Computed values

Task: estimate the r2SCAN result for Ta3V3Ir2 [R32].
Answer: reflectance (λ = 450 nm) 60 %, reflectance (λ = 550 nm) 67 %, reflectance (λ = 633 nm) 66 % and reflectance (λ = 650 nm) 66 %

Q: What does r2SCAN give for La2RuPdC [P4/mmm]?
A: The reflectance (λ = 450 nm) is 44 %, the reflectance (λ = 550 nm) is 51 %, the reflectance (λ = 633 nm) is 54 % and the reflectance (λ = 650 nm) is 55 %.